amorphous indium zinc oxide with an atomic In:Zn ratio of 5:1, O atom (bonded to 2 In and 1 Zn; to 3 In and 1 Zn without the defect; 3.38 Å from the defect) at an O vacancy (charge 0; the missing O was bonded to 4 In; nearest metals In at 2.0 Å, In at 2.1 Å, In at 2.3 Å, In at 2.4 Å and In at 3.5 Å) by HSE06 on r²SCAN geometries (remark: such values missed their lab check; a learned potential made the glass; it may ionize in a larger cell) => ¹⁷O quadrupole coupling C_Q (eQV_zz/h) 4.19 MHz
Al<sub>2</sub>O<sub>3</sub> on the cation-terminated In<sub>0.5</sub>Ga<sub>0.5</sub>As(001) surface, O atom (bonded to 3 Al at 1.76 to 1.90 Å; 4.1 Å from the defect's centre; 2.8 Å into the amorphous Al2O3 from the interface) at an O vacancy (charge 0; 5.8 Å into the amorphous Al2O3 from the interface) in a stack by HSE06 ΔSCF (remark: atoms' shifts narrowly missed their lab check; one small model of the interface; the alloy is an ordered stand-in) => O 1s chemical shift from the average binding energy in the bulk-like region of the amorphous Al<sub>2</sub>O<sub>3</sub> in the absence of the defect -0.61 eV
amorphous phase of InGaZnO<sub>4</sub> (3 K/ps quench), O atom (bonded to 1 In, 1 Ga and 2 Zn; 2.74 Å from the defect) at an O vacancy holding one H (charge +1; as H on metal; the missing O was bonded to 2 Ga and 1 Zn; nearest metals Ga at 1.8 Å, Ga at 2.0 Å, Zn at 2.7 Å, Zn at 2.9 Å and Zn at 3.2 Å) by r²SCAN (remark: such values missed their lab check; a learned potential made the glass; the sign means little, as η is near 1) => ¹⁷O quadrupole coupling C_Q (eQV_zz/h) 2.53 MHz, quadrupole asymmetry parameter η 0.94
gas-phase dissociative ionization e⁻ + InMe2(tBu) → InMe(tBu)⁺ + CH3 + 2 e⁻ by r²SCAN-D4//ωB97X-D3(BJ) (remark: not checked against measurements) => minimum energy thermochemically required for the reaction at 0 K 8.04 eV
gas-phase reaction WCl5Br → WCl5 + Br by CCSD(T)//PBE0-D3(BJ) (remark: spin-orbit coupling is treated only roughly) => bond dissociation energy at 298 K (as an enthalpy) 135.4 kJ/mol
clean (010) facet of NiSi (space group No. 62, Pnma setting, b shortest), etch step CCl4(g) → CCl2 (on 2 Ni) + 2 Cl (each on 1 Si), where the CCl2 is held only through its Cl, with no bond from its C to the surface (CCl4 breaking its C-Cl bond), 1.13 nm² cell by rev-vdW-DF2//r²SCAN+rVV10 (remark: not checked against measurements; a far lower form of the product probably exists; a structure isn't fully relaxed; the surface is metastable, as it has a lower form) => reaction energy from the separated reactants to the product -1.96 eV
H_i in a-In-Ga-Zn-O (In:Ga:Zn = 1:2:1), 171-atom sample no. 1 by r²SCAN + transition-state theory (remark: a learned potential made the glass; not checked against measurements) => D<sub>H</sub>/D<sub>D</sub> at 100 °C 2.3, D<sub>H</sub>/D<sub>D</sub> at 200 °C 2.0, D<sub>H</sub>/D<sub>D</sub> at 300 °C 1.9, D<sub>H</sub>/D<sub>D</sub> at 400 °C 1.8
HfO2 (Pca21), Al on Hf's site, charge +1, spin 1, about C1 symmetry, nucleus: O with 3 Hf at 2.02 to 2.20 Å, 2.65 Å from the atom with the most spin by HSE06 (remark: a lower, rearranged state exists; the electron may be partly the host's own) => p-projected spin magnetization within the atom's PAW sphere 0.050 electrons
thermal atomic layer deposition of Ru on Ru(0001) from RuH<sub>2</sub>(PF<sub>3</sub>)<sub>4</sub> and HCOOH, with RuH<sub>2</sub>(PF<sub>3</sub>)<sub>4</sub> dosed first, doses: 10 Pa for 2 s then 100 Pa for 10 s, with 5 s purges by a mean-field microkinetic model on r²SCAN+rVV10//rev-vdW-DF2 (worse than guessing on published processes) (remark: this model missed its lab check; unlimited, CVD-like growth from an endless supply of gas; not yet steady) => net Ru gain per ALD cycle at a substrate temperature of 100 °C 0.17 atoms/nm²
surface reaction CCHCCHCO_ads → CHCCHC_ads + CO_ads over Ni(111) by harmonic transition-state theory on RPBE//rev-vdW-DF2 => decadic logarithm of the forward rate coefficient in s⁻¹ at 200 °C 7.5, decadic logarithm of the forward rate coefficient in s⁻¹ at 300 °C 8.6, decadic logarithm of the forward rate coefficient in s⁻¹ at 400 °C 9.4, log10 of the reverse rate constant in s⁻¹ at 300 °C, per site at unit coverages -0.3
Pt5TlAs (P4/mmm), r2SCAN structure by PBEsol => resistivity–mean free path product for transport along a, constant-λ approximation 41.3 ×10⁻¹⁶ Ω m², ρλ along the c axis at constant λ 28.3 ×10⁻¹⁶ Ω m², resistivity scaling figure of merit ρλ (constant-λ approximation, from orientation-averaged σ) 35.8 ×10⁻¹⁶ Ω m²
AlSb, Al-site Cu, charge -2, no free-carrier scattering, 1e20 defects/cm³ by HSE06 (partly with r²SCAN force constants) + T-matrix and Boltzmann transport (remark: the same calculation in r2SCAN missed its lab check on dopants that give free carriers) => mean phonon-defect scattering rate at 0.5 THz (mass perturbation only) 0.0058 ns⁻¹, mean phonon-defect scattering rate at 1 THz (mass perturbation only) 0.13 ns⁻¹, mean phonon-defect scattering rate at 1.5 THz (mass perturbation only) 1.6 ns⁻¹, mean phonon-defect scattering rate at 2 THz (mass perturbation only) 7.7 ns⁻¹, mean phonon-defect scattering rate at 3 THz (mass perturbation only) 5.2 ns⁻¹